compound  space group  system  functional  result  lab value
AlMg  R3̄m, no. 166  -  PET-OMat-S (machine-learned potential)  volume per atom 19 Å³ per atom  -
TiMo  Cmmm  -  DFT-LDA  density of states within about 0.2 eV of the Fermi energy 1.080 states/eV per atom; Fermi velocity averaged over the Fermi surface 4.897 10⁵ m/s  -
ordered GeS₀.₅Te₀.₅  Cm, no. 8  -  HSE06@PBE  calculated VBM–CBM gap 0.8 eV  -
AsHf₄Mn  P4/mcc, no. 124  -  DFT (PBE)  formation energy from the elements -0.4 eV per atom  -
GePdPtSi  Pm, no. 6  +1.5% (001) biaxial strain  DFT (PBEsol)  volume per atom 16 Å³ per atom  -
rock-salt AgCl  Fm3̄m, no. 225  sheared by +1.12% between the [110] and [001] axes  GFN1-xTB (tight binding)  calculated VBM–CBM gap 1.9 eV  unstrained AgCl (Fm-3m): band gap = 3.2 eV (298 K)
Fe₃GeMn₆Si₂  P3̄m1, no. 164  -1.5% (0001) biaxial strain  DFT (PBEsol)  calculated VBM–CBM gap 0.0 eV  -
CN₃Nb₄  Cmmm, no. 65  -  DFT (PBEsol)  volume per atom 11 Å³ per atom  -